We ran PBEsol+DMFT at 600 K with a fixed double counting, paramagnetic on Sc6Co6Ni16Al (space group Fm-3m) (double counting: fixed, kelvin: 600) and found that its charge gap of the paramagnetic DMFT solution is 0.0 eV, its effective mass enhancement from dynamical mean-field theory is 2.0, its Sommerfeld constant per formula unit calculated within DMFT is 171.0 mJ/(mol K²), its maximum persistent local magnetic moment along one axis in the paramagnetic state (DMFT) is 0.8 μB and its largest instantaneous local magnetic moment along one axis from DMFT is 1.56 μB.

When Ba3FeN3 (space group No. 176) (double counting: following, kelvin: 600) is calculated with PBEsol+DMFT at 600 K, paramagnetic, the charge gap of the paramagnetic DMFT solution is 0.0 eV, the long-lived local magnetic moment (DMFT) is 2.0 μB and the instantaneous on-site magnetic moment m_inst (DMFT) is 2.40 μB.